Computed values

rVV10 run on MoS3Se3W2 (space group Cm) finished: direction-averaged hole mass m_h (harmonic mean) = 0.798 m_0